At the LDA level, Cu2Sb [P4/nmm] (-1.5% uniaxial strain along [110]) shows a density of states within about 0.2 eV of the Fermi energy of 0.296 states/eV per atom. According to PBE, Pd3Ni3Si2 [Pmmm, #47] (remark: doubtful) has a density of states within about 0.2 eV of the Fermi energy of 0.392 states/eV per atom. At the r²SCAN+rVV10 level, Ga2NP [P3m1, #156] shows a density of states within about 0.2 eV of the Fermi energy of 0.066 states/eV per atom. According to AM05, trinickel silicide [Pm-3m, #221] (ε_biax = +2% in the (001) plane) (remark: doubtful) has a density of states within about 0.2 eV of the Fermi energy of 0.460 states/eV per atom. At the PBEsol level, CuIn2 [P-3m1, #164] (at 1 GPa) shows a density of states within about 0.2 eV of the Fermi energy of 0.326 states/eV per atom and an average band velocity magnitude at E_F of 11.21 10⁵ m/s. According to WC, PbCdSSe [P4/mmm, #123] has a density of states within about 0.2 eV of the Fermi energy of 0.150 states/eV per atom. According to PBE+D3(BJ), TaWS2Se2 [P-6m2, #187] has a density of states within about 0.2 eV of the Fermi energy of 0.438 states/eV per atom. According to PBEsol, PtSn4 [Ccce, #68] has a density of states within about 0.2 eV of the Fermi energy of 0.346 states/eV per atom.